{"formula": "O-site Cl in amorphous Ga-Zn mixed oxide ([Ga]:[Zn] = 1:1)", "case": "on a threefold-coordinated O site with Ga (1.84, 1.86 Å) and Zn (1.94 Å) neighbors in the pristine host", "xc": "HSE06 (relaxed in HSE06)", "remark": "a learned potential made the glass; not checked against measurements; one site in one model; includes a lasting rearrangement of the glass", "ΔE for filling V_O with ½Cl2 (q = 0 → +1, EF = E_CBM, negative if favorable) [eV]": -0.92, "ΔE for filling V_O with ½Cl2 (q = +2 → +1, EF = E_CBM, negative if favorable) [eV]": -2.11}